1. Ca4Mg2As2BiSb (Cm): PBEsol hole eff. mass (directional harmonic avg.) 0.429 m_e